DFT results

r2SCAN meta-GGA gives PtSnO4 in #10 a computed E_gap of 0.38 eV.
HSE06 hybrid DFT predicts that Ba2ZnTeO6 in #166 has a computed minimum direct energy gap of 3.89 eV.
r2SCAN+rVV10 gives Cd2Ge2Sb3P in #5 a ρ of 5.56 g/cc, a decomposition energy ΔEd (compound minus competing phases) of 62 meV per atom and an E_coh of 2.85 eV/atom.
r2SCAN+rVV10 gives InSbS4 in #10 a modulus of rigidity of 21 GPa and a Young's modulus of 53 GPa.